Computed values

According to PET-OMat-S (machine-learned potential), InGaNBi (space group Pm) has a B0 of 43 GPa.

According to LDA, CaNiAsN (space group P4/nmm) has a V/N of 14.1 Å^3/atom.

At the GGA-PBEsol level, Nb4ZnC2S (space group P-6m2) shows a V/N of 13.8 Å^3/atom.

According to HSE06, Sn3Si5GeC3 (space group Cm) has an enthalpy of formation of 0.42 eV atom⁻¹.

According to SevenNet-0 (machine-learned potential), Pd4AuSn (space group C2/m) (+1.5% uniaxial strain along [001]) has an E_strain of 0.491 meV/atom and a uniaxial stress σ (positive in tension) of 0.567 GPa.

At the r²SCAN level, LaPdAl4Ge2 (space group R-3m) shows a density of states within about 0.2 eV of the Fermi energy of 0.208 states/eV per atom.

According to r²SCAN, MnRh2 (space group C2/m) (remark: not the ground state) has a net spin moment of 1.19 μ_B/atom.

According to rVV10, VS2 (space group R3m) (-2.4% uniaxial deformation along [1-100]) has a net spin moment of 0.29 μ_B/atom.

At the HSE06 level, Li2AlGaI8 (space group C2) (-0.75% uniaxial deformation along [001]) shows a theoretical band gap Eg of 3.80 eV.

According to SOGGA, Li2BeZnSb2 (space group P-4m2) has a theoretical lowest direct band-gap energy E_dir of 0.704 eV.

According to r²SCAN, CdBe4S2Se3 (space group R3m) has an orientationally averaged effective hole mass (harmonic average) of 0.667 m0.

At the PET-OMAD-S (machine-learned potential) level, Mg2Cd2STe3 (space group Cm) shows a wavenumber of the lowest-lying optical phonon at the Brillouin zone centre (negative if imaginary) of 30.48 cm⁻¹.

At the WC level, ZrMnZn4 (space group F-43m) shows a density of states within about 0.2 eV of the Fermi energy of 0.415 states/eV per atom, a spin polarisation in the vicinity of the Fermi level of -55.91 % and a largest single-site spin moment (m_max) of 2.554 μ_B.

At the PET-OMat-S (machine-learned potential) level, LuMgTi4Co6 (space group I4/mmm) shows an elastic stiffness c44 of 59.66 GPa, a Hill-averaged Poisson ratio of 0.310, a longitudinal wave velocity of the polycrystalline aggregate of 5.294 km/s, an aggregate shear-wave velocity VS of 2.776 km/s and a Debye temperature from elastic wave velocities of 383.6 K.

At the HSE06 level, Ga3Al2AsSb4 (space group Imm2) (+1.5% uniaxial strain along [010]) shows a V/N of 28.0 Å^3/atom.

At the HISS+SOC level, InAl4P5 (space group I-4) (remark: without LO-TO splitting) shows a highest Γ-point phonon frequency of 454 cm⁻¹.

At the PBEsol+DMFT level, ZrTiSi (space group P4/nmm) shows a largest long-lived d-shell local moment in the paramagnetic state of 0.296 μ_B, a largest equal-time local magnetic moment of any d shell of 1.655 μ_B and a quasiparticle mass enhancement 1/Z of 1.233.

According to MACE-MPA-0 (machine-learned potential), Fe2AlB2 (space group Cmmm) has a wavenumber of the lowest-lying optical phonon at the Brillouin zone centre (negative if imaginary) of 199.7 cm⁻¹.

At the BEEF-vdW level, SrYPt2Zn2 (space group P-3m1) (remark: doubtful) shows a density of states within about 0.2 eV of the Fermi energy of 0.589 states/eV per atom.

According to HSE06, Mg2Cd3Te5 (space group R3m) (-2% biaxial strain parallel to (10-10)) has a V/N of 34.0 Å^3/atom.

At the r²SCAN level, SrMg2ZnGa (space group I4mm) shows a ρλ product along [001] of 10.72 10⁻¹⁶ Ω m².

According to OFR2, SrNiAuZn (space group R3m) has a V/N of 21.0 Å^3/atom.

At the GGA-PBEsol level, Li2Se (space group Fdd2) shows a wavenumber of the lowest-lying optical phonon at the Brillouin zone centre (negative if imaginary) of 46.96 cm⁻¹, an ε∞ (isotropic average) of 4.938 and a n_avg (long-wavelength limit, mean over directions) of 2.222.

According to r²SCAN, Al4N3P (space group P3m1) has a V/N of 12.5 Å^3/atom.

According to HISS, L12 VPd3 (+0.75% uniaxial deformation along [111]) (remark: not the ground state; doubtful; without LO-TO splitting) has a highest Γ-point phonon frequency of 210 cm⁻¹.

At the r²SCAN level, Sr2AuP (space group R-3m) (remark: without LO-TO splitting) shows a highest Γ-point phonon frequency of 216 cm⁻¹.

According to r²SCAN, CuAuZnGeTe4 (space group I-4) (remark: without LO-TO splitting) has a highest Γ-point phonon frequency of 205 cm⁻¹.

At the TASK level, LiZrRuBi (space group F-43m) (cell parameters taken from LiZrRuSb) shows a theoretical lowest direct band-gap energy E_dir of 1.947 eV.

According to r²SCAN, SnO (space group P213) (remark: without LO-TO splitting) has a highest Γ-point phonon frequency of 429 cm⁻¹.

At the GGA-PBEsol level, NaLi2PBr6 (space group R-3) shows an elastic stiffness c13 of 6.66 GPa, an elastic stiffness c33 of 17.29 GPa, an elastic stiffness c44 of 5.98 GPa, a Hill-averaged Poisson ratio of 0.247, a longitudinal wave velocity of the polycrystalline aggregate of 2.789 km/s and an aggregate shear-wave velocity VS of 1.617 km/s.

At the PET-OMAD-S (machine-learned potential) level, Zr3C2N (space group I4/mmm) shows an enthalpy of formation of -1.33 eV atom⁻¹.

At the GGA-PBEsol level, BaGa (space group R-3m) (+3% uniaxial deformation along [11-20]) shows an E_strain of 4.885 meV/atom and a uniaxial stress σ (positive in tension) of 1.466 GPa.